Simulation summary

NdBe13 (Fm-3c) / r²SCAN / imaginary part of the interband dielectric function at 3 eV: 13 / imaginary part of the interband dielectric function at 5 eV: 10
lanthanum zinc arsenide LaZn3As3 (#194) / r2SCAN shifted to the HSE06 gap / theoretical onset energy in excess of the band gap Eg: 0.88 eV / threshold energy for direct absorption of 10 per micrometer: 2.04 eV / direct-transition absorption coefficient α(589 nm): 12 per μm / maximum theoretical PV efficiency for a 0.5-micrometer-thick absorber (direct absorption only): 8.2 %
Nb3Rh4Cu (Pmma) / r²SCAN / Bader volume averaged over Nb sites: 13.1 Å^3 / Bader volume averaged over Rh sites: 17.0 Å^3 / Bader volume averaged over Cu sites: 11.9 Å^3
lanthanum copper oxide La12Cu10O31 (#5) / r²SCAN / O 2p PDOS per atom integrated over occupied states: 4.8 / band center ε_2p − EF of occupied O states: -2.83 eV
calcium antimonide Ca2Sb (#139) / r2SCAN+rVV10 / bulk modulus K: 39 GPa
barium cobalt phosphide BaCoP (#129) / r2SCAN+rVV10 / density of states at the Fermi energy: 0.46 per eV per atom
potassium zinc scandium fluoride K2Zn3ScF12 (#166) / r²SCAN / distance between the nearest zinc and fluorine atoms: 1.93 Å / distance between the nearest scandium and fluorine atoms: 2.01 Å / distance between the nearest potassium and fluorine atoms: 3.00 Å
Ag-Au-In compound Ag3Au8In (#10) / r²SCAN / Bader volume averaged over Ag sites: 15.7 Å^3 / Bader volume averaged over Au sites: 18.8 Å^3 / Bader volume averaged over In sites: 15.4 Å^3
Ca4GaSnN2 (Amm2) / r²SCAN (remark: metallic, and in good metals electrons carry most of the heat) / K/μ: 1.44 / longitudinal acoustic velocity: 5.26 km s⁻¹ / shear wave velocity: 3.15 km s⁻¹ / mean sound speed: 3.49 km s⁻¹ / Debye temperature: 377 K / minimum lattice thermal conductivity κ_min: 0.85 W/m-K
thallium calcium manganese bromide Tl2CaMnBr6 (#148) / r2SCAN+U+rVV10 / VB1–VB2 splitting in the spin channel of the VBM: 0.02 eV
CsTlPbS2 (C2/m) / r2SCAN+rVV10 / electric field gradient Vzz at Cs: -7.56 ×10²¹ V/m² / EFG asymmetry parameter η at the Cs site: 0.35 / absolute value of the nuclear quadrupole coupling constant of cesium: 0.627 MHz / position of the highest-frequency peak in the cesium NQR spectrum: 0.133 MHz / electric field gradient Vzz at Tl: -37.5 ×10²¹ V/m² / EFG asymmetry parameter η at the Tl site: 0.17
C10H2I2O2S2 (#14) / r2SCAN+rVV10 shifted to the HSE06 gap / RI at 589 nm (vibration direction 3° from a): 2.03 / refractive index at 589 nm nearly normal to the ab plane: 2.62 / b-axis refractive index at 589 nm: 2.72
Au2SbP2 (#12) / r²SCAN / imaginary part of the interband dielectric function at 0.5 eV: 10 / imaginary part of the interband dielectric function at 0.75 eV: 16 / imaginary part of the interband dielectric function at 1 eV: 27 / imaginary part of the interband dielectric function at 1.25 eV: 21 / imaginary part of the interband dielectric function at 1.5 eV: 25 / imaginary part of the interband dielectric function at 2 eV: 23
strontium europium rhodium oxide Sr3EuRhO6 (#167) / r²SCAN / Bader volume averaged over Sr sites: 16.3 Å^3 / Bader volume averaged over Eu sites: 15.9 Å^3 / Bader volume averaged over Rh sites: 11.4 Å^3 / Bader volume averaged over O sites: 13.8 Å^3
Au4ZnAl (C2/c) / r²SCAN / imaginary part of the interband dielectric function at 0.5 eV: 91 / imaginary part of the interband dielectric function at 0.75 eV: 69 / imaginary part of the interband dielectric function at 1 eV: 50 / imaginary part of the interband dielectric function at 1.25 eV: 36 / imaginary part of the interband dielectric function at 1.5 eV: 29 / imaginary part of the interband dielectric function at 2 eV: 20
Ca-Ir-Ga compound CaIr2Ga9 (#191), 193Ir Mössbauer spectrum / r²SCAN / Ir Mössbauer isomer shift with respect to iridium metal: 0.28 mm/s